Computed values

When tetrakis(dimethylamido)hafnium adsorbed on a full inhibitor layer of butylphosphonic acid (bound by BuPO3H2 → PC4H10O3* + H*; 2.8 per nm²) on wurtzite CoO(0001) with 5.7 bridging OH per nm² (a model of cobalt's native oxide) (1.40 nm² cell, gas at 10 Pa) is calculated with transition-state theory on r2SCAN+rVV10 (remark: not checked against measurements; with estimated vibrations), the log₁₀ of the equilibrium fractional surface coverage of the undissociated molecule at 250 °C, reactions excluded is -6.7. When the reaction C2H5S* → C2H4 + S* + H* at a full inhibitor layer of ethanethiol (bound by EtSH → C2H5S* + ½ H2; 5.0 per nm²) on bare TiN(100) slab (1.78 nm² cell) is calculated with rev-vdW-DF2//r2SCAN+rVV10 (remark: r2SCAN+rVV10 missed its lab check on layers' densities and losses), the activation energy (E$_{act}$) is 2.24 eV, the energy of reaction to the adsorbed products is 2.05 eV, the energy of reaction to the separated products is 1.99 eV and the gaseous product desorption energy is -0.07 eV. When the reaction AlCl3 → AlCl* + Cl* + Cl* on bare Mo(110) (1.12 nm² cell) is calculated with rev-vdW-DF2//r2SCAN+rVV10 (remark: not checked against measurements), the ΔE$_{rxn}$ (separated reactants → adsorbed products) is -3.55 eV. When the reaction C2H3O2* + H2 → AcOH + H* at a full inhibitor layer of acetic acid (bound by AcOH + OH* → C2H3O2* + H2O; 4.1 per nm²) on Mo native oxide, modeled as a-MoO$_3$ with 4.1 OH/nm² (1.46 nm² cell) is calculated with HSE06-D3(BJ)//r2SCAN+rVV10 (remark: r2SCAN+rVV10 missed its lab check on layers' densities and losses; one patch of a glass that a learned potential made; the reference surface relaxed to a lower form), the net reaction energy with reactants and products at infinite separation is 0.45 eV. We ran transition-state theory on optB88-vdW//r2SCAN+rVV10 on trichloro(cyclopentadienyl)hafnium adsorbed on a full inhibitor layer of aniline (bound by aniline + OH* → C6H6N* + H2O; 4.2 per nm²), less one molecule per cell, on amorphous HfO$_2$ with 6.7 OH/nm² (1.19 nm² cell) (remark: not checked against measurements; one patch of a glass that a learned potential made; with estimated vibrations) and found that its activation energy of non-dissociative desorption at 250 °C (Arrhenius) is 0.84 eV, its log10[k$_{des}$,mol (s⁻¹)] at 150 °C is 7.7, its log10[k$_{des}$,mol (s⁻¹)] at 250 °C is 9.7 and its log10[k$_{des}$,mol (s⁻¹)] at 350 °C is 10.9. When the reaction [C2H3O2]* + CoCp(CO)2 → [C2H3O2]Co(C5H5)(CO)* + CO (CoCp(CO)2 = dicarbonyl(cyclopentadienyl)cobalt) at a full inhibitor layer of acetic acid (bound by AcOH + OH* → C2H3O2* + H2O; 0.7 per nm²) on methylated a-SiO$_2$ (SiOCH model) with 2.8 Si-CH$_3$ and 1.4 OH per nm² (1.45 nm² cell) is calculated with r2SCAN+rVV10 (remark: one patch of a glass that a learned potential made; the slab may have a lower form), the length of the reacting Co–O bond in the transition-state structure is 2.02 Å and the length of the reacting Co–C bond in the transition-state structure is 2.47 Å. When bis(1-dimethylamino-2-propoxo)copper adsorbed on Cu(111) (clean surface) (1.48 nm² cell) is calculated with optB88-vdW//r2SCAN+rVV10 (remark: not checked against measurements; a lower, reacted state exists), the adsorption energy of the intact molecule, negative when bound is -2.45 eV. When H2 adsorbed on AlN(0001), with NH2 on three in four of the top Al atoms and NH3 on the rest, carrying the product of N-H* + Ru(acac)2(CO)2 → N-Ru(acac)(CO)2* + Hacac (1.00 nm² cell) is calculated with HSE06-D3(BJ)//r2SCAN+rVV10 (remark: not checked against measurements; the polar slab has an unscreened field; the precursor's own reaction is doubtful), the adsorption energy of the intact molecule, negative when bound is -0.08 eV. We ran HSE06-D3(BJ)//r2SCAN+rVV10 on the reaction O-H* + MoCl5 → O-MoCl4* + HCl on Si(100)-(2×1) surface with one OH and one H per dimer and all OH groups aligned on one side of the row (1.18 nm² cell) (remark: not checked against measurements; other bonds change too) and found that its ΔE$_{rxn}$ (separated reactants → adsorbed products) is -1.21 eV, its net reaction energy with reactants and products at infinite separation is -0.88 eV and its gaseous product desorption energy is 0.33 eV. We ran rev-vdW-DF2//r2SCAN+rVV10 on the reaction O-H* + MoF6 → O-MoF5* + HF at a full inhibitor layer of (dimethylamino)trimethylsilane (bound by SiMe3(NMe2) + H* → SiC3H9* + C2H7N; 2.7 per nm²), less one molecule per cell, on amorphous Al$_2$O$_3$ with 7.2 OH/nm² (1.11 nm² cell) (remark: not checked against measurements; one patch of a glass that a learned potential made; the slab has a lower form) and found that its shift of the transition-state energy by the inhibitor, inhibited less uninhibited surface, each at its best site is 0.29 eV. We ran transition-state theory on optB88-vdW//r2SCAN+rVV10 on bis(ethylcyclopentadienyl)ruthenium adsorbed on a full inhibitor layer of aniline (bound by aniline → C6H6N* + ½ H2; 4.0 per nm²) on Ru(0001) surface covered by a quarter monolayer of oxygen on hcp sites in a (2×2) pattern (1.76 nm² cell, gas at 10 Pa) (remark: not checked against measurements; with estimated vibrations) and found that its log₁₀ of the equilibrium fractional surface coverage of the undissociated molecule at 250 °C, reactions excluded is -7.0. We ran transition-state theory on r2SCAN+rVV10 on (diisopropylamino)silane adsorbed on a full inhibitor layer of aniline (bound by aniline → C6H6N* + ½ H2; 2.7 per nm²) on bare W(110) (1.48 nm² cell) (remark: not checked against measurements; the inhibitors move aside, over an unknown barrier; with estimated vibrations) and found that its activation energy of non-dissociative desorption at 250 °C (Arrhenius) is 1.77 eV, its log10(A$_{des}$ / s⁻¹) for molecular desorption at 250 °C is 18.7, its log10[k$_{des}$,mol (s⁻¹)] at 150 °C is -2.4, its log10[k$_{des}$,mol (s⁻¹)] at 250 °C is 1.7 and its log10[k$_{des}$,mol (s⁻¹)] at 350 °C is 4.4.